At the PBEsol on HSE06 geometries level, a Cu–In defect pair (Cu_i–In_Hf) in baddeleyite-type hafnia (charge +1, spin 1/2, about C1 symmetry, nucleus: In with 7 O at 2.11 to 2.38 Å and 1 Cu at 2.51 Å, part of the defect, 2.51 Å from the atom with the most spin) shows a quadrupole coupling eQVzz/h of ¹¹⁵In of -114 MHz and a net spin on the atom (in its Voronoi cell) of -0.002 electrons.
At the HSE06 level, a F–Hf defect pair (F_i–Hf_In) in cubic indium(III) oxide (charge +1, spin 1/2, on the In site with 6 O at a mean 2.19 Å, about C1 symmetry, nucleus: In with 6 O at 2.11 to 2.34 Å, 2.34 Å from the atom with the most spin) (remark: a lower, rearranged state exists; the sign means little, as η is near 1) shows a quadrupole coupling eQVzz/h of ¹¹⁵In of 142 MHz and a field-gradient asymmetry η of 0.90.
At the PBEsol on HSE06 geometries level, an In–Cd defect pair (In_Ga–Cd_Ga) in gallium nitride (charge 0, spin 1/2, about Cs symmetry, nucleus: In with 4 N at 2.10 to 2.11 Å, part of the defect, 5.15 Å from the atom with the most spin) shows a quadrupole coupling eQVzz/h of ¹¹⁵In of 42.9 MHz and a net spin on the atom (in its Voronoi cell) of 0.004 electrons.
According to DD-PBE0 on HSE06 geometries, an In–Al defect pair (In_Sn–Al_Sn) in cassiterite (tin dioxide) (charge -1, spin 1/2, about Cs symmetry, nucleus: In with 6 O at 2.11 to 2.31 Å, part of the defect, 2.31 Å from the atom with the most spin) has a quadrupole coupling eQVzz/h of ¹¹⁵In of 168 MHz and a net spin on the atom (in its Voronoi cell) of -0.004 electrons.
According to PBEsol on HSE06 geometries, the F interstitial in IGZO [P2/m] (Ga and Zn ordered in rows, charge +2, spin 3/2, about Cs symmetry, nucleus: In with 6 O at 2.14 to 2.25 Å, 7.38 Å from the atom with the most spin, mean of 2 alike) (remark: the sign means little, as η is near 1) has a quadrupole coupling eQVzz/h of ¹¹⁵In of 139 MHz.